First-principles data

MgSb4Te7 (space group P-3m1), neutral Sb vacancy (site 1 of 2), 48-atom cell; r2SCAN+D3(BJ); mean outward relaxation of the nearest neighbours around the defect: -0.039 angstrom; maximum host-atom displacement Δr_max: 0.282 angstrom
Hf5Cu3 (space group P4/mmm), neutral Hf vacancy (V_Hf) (site 3 of 3), cell size N_atoms = 32; r2SCAN; mean outward relaxation of the nearest neighbours around the defect: -0.096 angstrom; maximum host-atom displacement Δr_max: 0.303 angstrom